Simulation summary

1. Hf2Ti3Mo3N8 (Pm, #6), +1% uniaxial strain along [001]: PBE average DOS within approximately ±0.4 eV of the Fermi level 0.366 states/eV per atom, strain energy per atom 0.945 meV atom⁻¹, stress along the uniaxial loading direction (positive for tension) 2.832 GPa
2. La2TaSbO8 (Cm, #8): HSE06+D3(BJ) calculated E_g 4.86 eV